DFT results

| crystal | symmetry | theory | N(E) within ~0.2 eV of E_F [states/eV per atom] | avg. Fermi velocity v_F [10⁵ m/s] | direction-averaged Drude plasma frequency [eV] | in-plane Drude plasma frequency [eV] | c-axis unscreened plasma energy [eV] | orientationally averaged ρλ figure of merit [10⁻¹⁶ Ω m²] |
|---|---|---|---|---|---|---|---|---|
| Rh2CuAl | P4/mmm | r²SCAN | 0.958 | 2.966 | 4.850 | 4.619 | 5.282 | 8.207 |